DFT results

According to PBEsol, the (100) surface of SrAgSF (space group P4/nmm) (4.0 Å film) has a surface energy per unit area of 0.66 J m⁻².